First-principles data

Crystal & Symmetry & Case & Method & Remark & Result & experimental value \\
\hline
Mo$_2$Ti$_4$Si$_5$ & Ibam, No. 72 & - & DFT (r2SCAN) & - & product of resistivity and electron mean free path along the least favourable axis 88.8 ×10⁻¹⁶ Ω m² & - \\
LaCa$_6$Sr & C2/m, No. 12 & - & DFT (r2SCAN) & - & occupation n_5d per La atom 3.1; barycentre of the filled part of the La 5d band referenced to the Fermi energy -0.71 eV; occupation n_4f per La atom 0.033 & - \\
BeTl$_2$I$_4$ & P2$_1$, No. 4 & - & r2SCAN+rVV10 & - & V/N 36.5 Å^3/atom & - \\
W$_2$Ba$_6$ON$_6$ & R$\bar{3}$, No. 148 & - & hybrid DFT (HSE06) & - & calculated VBM–CBM gap 1.56 eV & - \\
ZnRh$_2$Cr & P4/mmm, No. 123 & - & DFT (r2SCAN) & - & Im ε$_{inter}$ at ħω = 3 eV 18; Im ε$_{inter}$ at ħω = 5 eV 7.1 & - \\
PtCu$_2$Y$_2$Ra$_3$O$_{10}$ & C2/m, No. 12 & - & hybrid DFT (HSE06) & - & calculated lowest direct bandgap 3.41 eV; calculated band gap with SOC 3.30 eV & - \\
CuBaO$_2$ & Cmcm, No. 63 & - & DFT (r2SCAN) & - & energy separation to the next valence band of the same spin 0.11 eV & - \\
GaRh$_4$Si$_3$ & R3, No. 146 & - & DFT (r2SCAN) & - & CIE L* 72; color coordinate a* -2; b* coordinate in CIELAB colour space -6; CIE 1976 a,b chroma 7 & - \\
CsFePaO5 & C2/c & - & r2SCAN+U & - & occupation n_5p per Cs atom 5.9; centre of gravity of the occupied Cs 5p states with respect to the top of the valence band -6.29 eV; occupation n_3d per Fe atom 5.7; centre of gravity of the occupied Fe 3d states with respect to the top of the valence band -4.95 eV; occupation n_6d per Pa atom 1.6; centre of gravity of the occupied Pa 6d states with respect to the top of the valence band -3.16 eV & - \\
BiFrF$_6$ & R$\bar{3}$, No. 148 & - & DFT (r2SCAN) & - & V/N 19.6 Å^3/atom & - \\
CuYSi & P$\bar{6}$m2, No. 187 & - & DFT (r2SCAN) & - & spectral reflectance R(λ) at 450 nm 20 %; spectral reflectance R(λ) at 550 nm 52 %; spectral reflectance R(λ) at 633 nm 66 %; spectral reflectance R(λ) at 650 nm 67 % & - \\
SnIr$_3$Mg$_2$ & Cmmm, No. 65 & - & DFT (r2SCAN) & - & bandwidth of hyperbolic dispersion 0.00 eV; average interband dielectric loss factor ε″ over the 800–2500 nm band 19 & - \\
Tb$_2$Te$_3$ & Fddd, No. 70 & - & r2SCAN+rVV10 shifted to the HSE06 gap & 4f levels left out & calculated E$_{onset}$ − E$_g$ 0.90 eV; E$_{onset}$ (direct absorption, α = 10/μm) 2.20 eV; absorption coefficient at 589 nm from direct transitions 2.1 per μm; ideal solar cell efficiency η (thickness L = 0.5 μm, direct absorption) 11.6 % & - \\
Mn$_6$GeSi & P4/mmm, No. 123 & - & DFT (r2SCAN) & - & Fermi-level density of states 0.43 per eV per atom & - \\
GeIrSe & P21/c & - & r2SCAN shifted to the HSE06 gap & - & calculated E$_{onset}$ − E$_g$ 0.21 eV; E$_{onset}$ (direct absorption, α = 10/μm) 1.86 eV; absorption coefficient at 589 nm from direct transitions 14 per μm; ideal solar cell efficiency η (thickness L = 0.5 μm, direct absorption) 24.8 % & - \\
InBF$_4$ & Pmn2$_1$, No. 31 & - & hybrid DFT (HSE06) & - & calculated lowest direct bandgap 5.40 eV; calculated band gap with SOC 5.32 eV & - \\
Al$_2$Nb$_5$C$_3$ & R$\bar{3}$m, No. 166 & - & DFT (r2SCAN) & - & average interband dielectric loss factor ε″ over the 800–2500 nm band 28 & - \\
Pt & I4/mmm, No. 139 & - & DFT (r2SCAN) & - & plasma frequency ω$_p$ 5.96 eV; Fermi velocity v$_F$ (rms) 4.83 ×10⁵ m/s; resistivity–mean free path product (ρλ) 7.19 ×10⁻¹⁶ Ω m²; plasma frequency along the direction where it is lowest 5.84 eV; largest intraband plasma frequency 6.21 eV; ρλ product along the best axis 6.79 ×10⁻¹⁶ Ω m² & Pt (Fm-3m): plasma energy 6.6 eV (300 K, infrared Drude fit) \\
Sn$_3$InRh & C2/m, No. 12 & tin-119 Mössbauer spectra & DFT (r2SCAN) & - & mean isomer shift δ with respect to CaSnO$_3$ or SnO$_2$ 2.32 mm/s & - \\
AlNi$_2$La & P6$_3$/mmc, No. 194 & - & DFT (r2SCAN) & - & spectral reflectance R(λ) at 450 nm 51 %; spectral reflectance R(λ) at 550 nm 55 %; spectral reflectance R(λ) at 633 nm 56 %; spectral reflectance R(λ) at 650 nm 56 % & - \\
SrPt2Sb2 & C2/m & - & DFT (r2SCAN) & - & Im ε$_{inter}$ at ħω = 3 eV 10; Im ε$_{inter}$ at ħω = 5 eV 7.0 & - \\
Pb2CdSnCl8 & P2/m & - & r2SCAN+rVV10 & - & ⟨V$_{Bader}$⟩(Pb) 24.1 Å3; ⟨V$_{Bader}$⟩(Cd) 16.1 Å3; ⟨V$_{Bader}$⟩(Sn) 22.8 Å3; ⟨V$_{Bader}$⟩(Cl) 32.5 Å3 & - \\
NH$_4$BAsO$_4$F & Cc, No. 9 & - & r2SCAN+rVV10 & - & in-plane electron effective mass 0.64 m0; density of states effective mass for electrons 0.64 m0; effective density of states in the conduction band at room temperature 1.3e+19 cm^-3; gap to the next-higher conduction band 0.48 eV; hole effective mass m$_p$* 26 m0; in-plane hole effective mass 22 m0 & - \\
tavorite-type Fe(SO4)(OH) & C2/c & - & r2SCAN+U & - & largest magnetic moment from the spin density integrated over an atomic sphere 4.03 Bohr magnetons; relative energy of the lowest-lying non-altermagnetic spin structure (lowest altermagnet taken as zero) -1.9 meV per magnetic atom & Fe(SO4)(OH) (Pnma): ordered moment 4.55 μB (for Fe, 4.2 K, neutron powder diffraction) \\